First-principles data

formula, symmetry, system, theory, remark, "minimum eigenvalue of ΔP_ij = P_ij(saddle) − ⟨P_ij(ground state)⟩, averaged over orientations, P being the elastic dipole tensor (positive for expansion) [eV]", "middle principal value of the elastic dipole difference between the transition state and the orientational average of the ground state, positive for expansion [eV]", "highest principal value of the activation elastic dipole tensor (saddle point minus orientation-averaged ground state, positive for expansion) [eV]"
4H-silicon carbide, P6_3mc, "Mg_i diffusion, path: the lowest for long-range travel within one plane, charge +2", HSE06, not checked against measurements, -5.6, 0.1, 22.7